Formula & Symmetry & Case & Method & Remark & Result \\
\hline
amorphous In-Ga-Zn oxide (In:Ga:Zn = 2:3:1) & - & 102 O atoms, defect-free, quenched sample 3 & r²SCAN & such values missed their lab check; a learned potential made the glass & overall mean magnitude of the ¹⁷O NMR quadrupolar coupling C_Q 3.93 MHz; average absolute ¹⁷O NQCC (C_Q) across the 62 sites bonded to 3 metal cations 4.78 MHz; average absolute ¹⁷O NQCC (C_Q) across the 39 sites bonded to 4 metal cations 2.60 MHz \\
wurtzite GaN & P63mc & Ge on Ga's site next to interstitial N, charge +1, spin 1/2, about C1 symmetry, nucleus: Ga with 4 N at 1.93 to 1.95 Å, 4.54 Å from the atom with the most spin & r2SCAN on HSE06 geometries & the isotropic part lacks core polarization; in a test radical the isotropic part was over 25% off the all-electron value & gallium-69 contact hyperfine constant 18.0 MHz; anisotropic part (A∥ − a$_{iso}$)/2 of the ⁶⁹Ga hyperfine interaction 2.70 MHz \\
bare θ-TaN(0001), ending in Ta & - & Mo atom (in F4Mo; bonded to 4 F, and to Ta of the surface) of reacted MoF6 (split into F4Mo (on Ta) and 2 × F (on Ta)), surface coverage 1.12 nm⁻² & r2SCAN ΔSCF on r2SCAN+rVV10 geometries & its lab check passed, but had no case like this; the surface is metastable, as it has a lower form; its calibration, in a metal, may not carry over; other products may be lower; less sure for a transition metal in a compound & Mo 3d5/2 core-level binding energy relative to E$_F$ (calibrated against one experimental peak) 229.22 eV \\
alpha-Al$_2$O$_3$ & R$\bar{3}$c & vacancy–hafnium defect pair (V$_{O}$–Hf$_{Al}$), charge -2, spin 1/2, about C1 symmetry, nucleus: O with 4 Al at 1.88 to 1.93 Å, 3.38 Å from the atom with the most spin & PBEsol on HSE06 geometries & - & ¹⁷O A$_{iso}$ -32.0 MHz; anisotropic part b of the ¹⁷O hyperfine interaction (A∥ = a$_{iso}$ + 2b) -2.96 MHz; spin density integrated over the atom's Voronoi cell 0.029 electrons \\
cubic Al$_3$Sc & Pm$\bar{3}$m & randomly placed Ga atoms on Al sites, c = 25.0/100 per lattice site, or 33% relative to Al sites only, static ions, directional average & LDA + Kubo-Greenwood on PBEsol geometries & the extrapolation to zero broadening is over 20% unsure & residual resistivity ρ$_0$ 5.6 μΩ cm; residual electrical resistivity normalized by defect concentration 0.22 μΩ cm per % of sites \\
Ta(NMe2)5 adsorbed on hydroxylated β-Ga2O3(010), with 5.8 terminal OH and 5.8 bridging OH per nm² & - & molecularly adsorbed at 0.73 per nm² & HSE06-D3//r2SCAN+rVV10 & not checked against measurements & adsorption energy, negative when adsorption is favourable -1.10 eV \\
Ge(111):H with one H per top Ge & - & etch step (*Ge)GeBr3 + Br(g) → *Ge• + GeBr4(g) (Br• breaking the last Ge-Ge back bond; once the site has reacted with 2 HBr), simulation cell with a 1.25 nm² cross-section parallel to the surface & rev-vdW-DF2//r2SCAN+rVV10 & not checked against measurements; without the halogen atom's spin-orbit coupling & adsorption energy before reaction (negative if bound) -0.46 eV \\
adsorbed MoBr$_4$ reacting with adsorbed Si to give adsorbed MoBr$_3$ plus adsorbed SiBr on the hexagonal MoSi$_2$(10$\bar{1}$1) surface terminated by Si & - & - & rev-vdW-DF2 & this method puts whole depositions too far uphill; the surface itself rearranges & reaction energy for separately adsorbed reactants and products -0.28 eV \\
the reactant complex of the gas-phase silylation WH2Cp2 + Si2Cl6 → WH(SiCl3)Cp2 + SiHCl3 & - & singlet & PW6B95-D3(BJ)//ωB97X-D3(BJ) & not checked against measurements & 298 K enthalpy referenced to the isolated reactants -28.9 kJ/mol \\
gaseous Zn4(C5H9O2)4(Et)4 (C5H9O2 has SMILES [O-]CC1CCCO1) & - & from the crystal with space group I41/a, 2 formula units per primitive cell & rev-vdW-DF2 & - & dipole moment μ 0.59 D; harmonic frequency of the softest vibrational mode 15 cm-1; mean Zn-C bond length 1.966 angstrom; mean Zn-O bond length 2.108 angstrom \\
amorphous InGaZnO_x (In/Ga/Zn molar ratio 2/1/3) & - & O atom (bonded to 1 In and 2 Zn at 1.94 to 2.06 Å), non-defective cell, melt-quench realization 4 & HSE06 on r2SCAN geometries & such values missed their lab check; a learned potential made the glass & C_Q (e²qQ/h) of ¹⁷O -3.70 MHz \\
ScF3(100) at its sixfold site & - & reaction Sc* + 3 F* + NH3(g) → Sc vacancy + ScF3(NH3)(g) at a top Sc atom (originally bonded to 6 F), 1.62 nm² cell & r2SCAN+rVV10 & not checked against measurements; includes a rearrangement of the surface; the vacancy's form may be peculiar to r2SCAN+rVV10 & overall ΔE per removed atom 3.06 eV \\